First-principles data

formula & space group & system & functional & remark & result \\
\hline
Ba4SSe3 & Cmmm & - & DFT-PBEsol & doubtful & effective mass of electrons 0.40 mₑ \\
Cd$_2$RbCsSbP & P$\bar{3}$m1 & - & SOGGA & - & mean atomic volume 34.0 Å3/atom \\
CoNi3Ge2 & P4mm & +0.8% biaxial strain in the (001) plane & WC & - & electronic density of states near the Fermi level (within about 0.2 eV) 0.697 states/eV per atom \\
Cr$_6$Fe$_7$ & R$\bar{3}$m & (0001) plane strained biaxially by +2% & DFT-PBEsol & doubtful & lattice parameter a 4.585 Å; c-axis lattice parameter 23.68 Å; density 8.125 g/cm^3; mean nearest-neighbor separation 2.308 Å; smallest first-neighbour distance of iron 2.256 Å; longest Fe–neighbour distance in the first coordination sphere 2.722 Å \\